First-principles data

When BiMnRhSe4 (bismuth manganese rhodium selenide) (P2/c, no. 13) is calculated with r2SCAN+rVV10, the calculated density is 7.20 g/cc, the energy above the convex hull of competing phases is 169 meV atom⁻¹, the cohesion energy is 3.68 eV per atom and the Fermi-level density of states is 0.12 per eV per atom.
When YIF8 (P21) is calculated with r2SCAN+rVV10, the calculated density is 3.82 g/cc, the energy above the convex hull of competing phases is 78 meV atom⁻¹ and the cohesion energy is 4.07 eV per atom.
We ran r2SCAN on Ru2Be17 intermetallic (R-3m, no. 166) and found that its calculated density is 3.61 g/cc, its energy above the convex hull of competing phases is 10 meV atom⁻¹, its cohesion energy is 4.26 eV per atom and its Fermi-level density of states is 0.27 per eV per atom. In experiments on Ru2Be17 (phase not stated), the density is 3.54 g/cm³ (X-ray density).
When Nb7Ge (niobium germanide) (Cmcm, no. 63) is calculated with r2SCAN, the calculated density is 8.38 g/cc, the energy above the convex hull of competing phases is 63 meV atom⁻¹, the cohesion energy is 6.24 eV per atom and the Fermi-level density of states is 0.85 per eV per atom.
When In5BiSe (P-3m1) is calculated with r2SCAN+rVV10, the calculated density is 6.87 g/cc, the cohesion energy is 2.76 eV per atom and the Fermi-level density of states is 0.354 per eV per atom.
We ran r2SCAN+U on ZnSc2CrO6 (zinc scandium chromium oxide) (P2_1/c, no. 14) and found that its calculated density is 4.58 g/cc and its energy above the convex hull of competing phases is 79 meV atom⁻¹.
When GeTaS4 (P21/m) is calculated with r2SCAN+rVV10, the calculated density is 4.90 g/cc, the energy above the convex hull of competing phases is 25 meV atom⁻¹, the cohesion energy is 4.90 eV per atom and the Fermi-level density of states is 0.12 per eV per atom.
We ran r2SCAN+U on Ni2MoO6 (nickel molybdenum oxide) (P6_322, no. 182) and found that its calculated density is 4.50 g/cc and its energy above the convex hull of competing phases is 306 meV atom⁻¹.